PtAsSe4 in C2/m; r2SCAN+rVV10; volume 22.2 Å³ per atom
Y2HfPt4Ga3 in P-4m2; r²SCAN; volume 18.9 Å³ per atom